Computed values

a free-standing (100) film of 6 cation layers cut from brookite (Pbca) TiO2, indexed on a 9.2 × 5.4 × 5.1 Å cell, with 1 × (O replaced by 2 F) on each face per 28 Å² cell by PBEsol on r2SCAN+rVV10 geometries (remark: not checked against measurements; these methods wrongly put other TiO2 phases below rutile) → energy relative to the bulk rutile (P42/mnm) phase and free HF and H2O at 0 K -9.8 meV per cation, energy of the parent bulk crystal relative to bulk rutile (P42/mnm) -41.9 meV per cation